Simulation summary

According to HISS, Ge6TaZr2 (#21) has a DOS near EF (about ±0.2 eV) of 0.230 states/eV per atom.

According to r2SCAN, Mg2Pd4Sn3 (#12) has a DOS near EF (about ±0.2 eV) of 0.336 states/eV per atom.